{"compound": "reduced-density amorphous InGaZnO₄ (ρ = 4.75 g cm⁻³)", "system": "In atom (bonded to 5 O; 2.54 Å from the defect) at an O vacancy (charge +2; the missing O was bonded to 2 In and 1 Ga; nearest metals Ga at 1.7 Å, In at 2.5 Å, In at 2.7 Å, Zn at 3.1 Å and In at 3.4 Å)", "method": "DFT (r2SCAN)", "remark": "not checked against measurements; a learned potential made the glass; without the cell's charged background, about 0.2 eV higher per unit of positive charge; with the core hole its sign may differ", "initial-state In 1s binding-energy shift (relative to its element's mean in the defect-free film) [eV]": 0.44, "initial-state In 1s binding-energy shift (relative to the same atom without the defect) [eV]": 0.40}